GaAs, H–vacancy defect pair (Hᵢ–Vac(Ga)), charge 0, spin 1, about Cs symmetry, nucleus: As with 4 Ga at 2.45 to 2.47 Å, 4.06 Å from the atom with the most spin, mean of 2 alike by HSE06 (remark: the ground state is unsure) => quadrupole coupling eQVzz/h of ⁷⁵As 15.7 MHz, field-gradient asymmetry η 0.49, net spin on the atom (in its Voronoi cell) 0.047 electrons, net s spin on the atom (in its PAW sphere) 0.001 electrons, net p spin on the atom (in its PAW sphere) 0.028 electrons